Calculated properties

formula & space group & case & functional & remark & result \\
\hline
the third intermediate in the aqueous cleavage of the Nb-N bond of NbO(OH)2-NHNbO(OH)2 (a cluster model of the oxidised surface of a nitride of Nb) by H3PO4 & - & 3 further explicit waters, etchant at 1 mol/L, a path on which the metal first binds the new group; at this point: with the bond whole and a new group other than water on the metal & B3LYP-D4/C-PCM & - & interatomic distance r(Nb-N) for the bond to the departing group 2.472 Å \\
Si3N4 on the polar faces of GaN & - & model's 5 N atoms bonded to three Ga and one H in the GaN in a stack & PBEsol on HSE06 geometries & atoms' shifts narrowly missed their lab check; one small model of the interface & mean initial-state N 1s core-level shift (CLS), referenced to the average BE inside the GaN 0.27 eV; min ΔE_B(N 1s, initial state) relative to the GaN interior mean 0.19 eV; maximum N 1s BE shift in the initial-state approximation, referenced to the mean BE inside the GaN 0.36 eV \\
α-quartz SiO₂ & P3₂21, No. 154 & Pt at the Si position (Pt_Si), charge +1, spin 1/2, about C2 symmetry & r2SCAN on HSE06 geometries & the ground state is unsure & summed spin population Σρ(O) 0.58 electrons; summed spin population Σρ(Pt) 0.42 electrons; summed spin population Σρ(Si) 0.00 electrons \\
wurtzite Al₀.₆₇Sc₀.₃₃N with 33.3% Ga on the cation sublattice & - & stress-free, one quasi-random Sc16Al16Ga16N48 cell, lowest unconstrained path found for polarization reversal in 48 formula units & r2SCAN+rVV10 & - & saddle-point volume per cation site 23.97 Å³; c/a (TS) 1.537; calculated energy gap (at the transition state) 3.07 eV \\
LuSi & Cmcm, No. 63 & Lu monovacancy (V_Lu) & RPBE + transition-state theory with r2SCAN vibrations & the same calculation in r2SCAN missed its lab check on diffusion in compounds & base-10 logarithm of the b-axis defect diffusivity in cm²/s at 300 °C -24.2 \\
gaseous PbCl2⁻ & - & doublet, anion of: lead dichloride & ωB97X-D3(BJ) & - & r(Pb-Cl) (center to ligand) 2.582 Å; Cl-Pb-Cl bond angle 100 degrees \\
Ti2N & P42/mnm & dissolved Mo, rich limits set by the pure elements or spontaneous vacancies, ignoring other compounds & r²SCAN & this method missed its lab check & equilibrium activation energy Q for diffusion via Ti vacancies in the Ti-rich limit, measured from its lowest-energy site 6.88 eV; activation energy for Ti-vacancy-mediated diffusion at equilibrium under N-rich conditions, referenced to the most stable site 4.68 eV \\
GaAs & - & Mo at the Ga position (Mo_Ga), charge -1, no free-carrier scattering, 1e20 defects/cm³ & HSE06 (partly with r2SCAN force constants) + T-matrix and Boltzmann transport & the same calculation in r2SCAN missed its lab check on dopants that give free carriers; the defect's scattering is probably a little low; the change in the bonds probably reaches beyond the atoms calculated; from a small supercell, whose images affect the defect strongly & lattice thermal conductivity κ_L at 200 K 57.3 W/(m·K); lattice thermal conductivity κ_L at 400 K 28.6 W/(m·K); lattice thermal conductivity κ_L at 600 K 18.7 W/(m·K) \\
amorphous Si3N4 with 4.3 NH2 and 4.3 NH per nm² & - & reaction benzaldehyde → C7H6O* (in which the surface's Si-N bond parts), 1.16 nm² cell & r2SCAN+rVV10 & one patch of a glass that a learned potential made; the slab has a lower form & partial charge of the reacting Si atom at the transition state from Bader analysis 3.21 e; partial charge of the reacting N atom at the transition state from Bader analysis -1.33 e; partial charge of the reacting O atom at the transition state from Bader analysis -1.30 e; partial charge of the reacting C atom at the transition state from Bader analysis 1.01 e \\
the reaction Al(C2H5)3I* + TiI3* → Al(C2H5)2I* + Ti(C2H5)I3* on Al-terminated γ-TiAl(110) & - & - & r2SCAN+rVV10//rev-vdW-DF2 & the same calculation in rev-vdW-DF2 missed its lab check; the energy of spin polarization is rev-vdW-DF2's; the program warned about an electronic state; only an estimate, as no saddle converged; the slab's lower magnetic state isn't used & activation barrier from reactants adsorbed at infinite separation 0.30 eV \\
anatase TiO2 & I41/amd & interstitial Na, with the pure elements as reservoirs & rev-vdW-DF2 with HSE06 band edges & a lower state may be missing; not checked against measurements & formation energy ΔE_f with the Fermi level at the center of the bandgap -1.35 eV; favored charge state for the Fermi level at the gap center 1 e \\
Si-doped polar orthorhombic (Pca2_1) HfO₂ with Si on 3.12% of the cation sites and uncompensated vacancies on 1.56% of the O sites & - & stress-free, one quasi-random Hf31SiO63 cell, uniform polarization reversal with the polar and spacer layers swapping roles & r²SCAN & not checked against measurements & E_reversed − E_initial (dopants fixed in place) 26.2 meV per formula unit; P_s = ΔP/2 along the c axis 47.4 μC cm⁻² \\
gas-phase dissociative ionization e⁻ + Si(NMe2)3(OiPr) → Si(NMe2)2(OiPr)⁺ + NMe2 + 2 e⁻ & - & - & B2GP-PLYP-D3(BJ)//ωB97X-D3(BJ) & not checked against measurements & thermochemical threshold E_th(0 K) 9.35 eV \\
hcp Ru(0001) / D513 Ni2Al3(11-20) junction & - & listed from the bottom up, matched at 11:2 surface cells, strained by up to 2.3%, each crystal's close-packed rows turned from the last one's by 2° & PBEsol + Landauer transport & the same calculation in r2SCAN missed its lab check on sharp joins of pure metals; an idealized interface & resistance–area product (RA) 2.38 fΩ m²; electron reflection coefficient R (mean), bottom Ru side incidence 83.3 %; averaged electron reflection probability from the overlying Ni₂Al₃ side 51.4 %; ballistic Landauer conductance per unit area 0.2831 ×10¹⁵ S/m² \\
Os & P6₃/mmc, No. 194 & free-standing 0.43 nm thick (0001) film, 2 atomic layers & r²SCAN & - & g(E_F), electronic density of states per atom at the Fermi level 1.04 states/(eV atom) \\
CoSi₂ & Fm3̄m, No. 225 & cleavage on the (111) plane, fluorite-type structure, cut between atomic planes 1.53 Å apart, with Si outermost on both sides & r²SCAN & - & normal traction T_n at rigid opening δ = 0.15 Å 20.1 GPa; normal traction T_n at rigid opening δ = 0.3 Å 29.0 GPa; normal traction T_n at rigid opening δ = 0.45 Å 31.5 GPa; normal traction T_n at rigid opening δ = 0.6 Å 30.0 GPa; normal traction T_n at rigid opening δ = 0.8 Å 25.1 GPa; normal traction T_n at rigid opening δ = 1.05 Å 18.1 GPa \\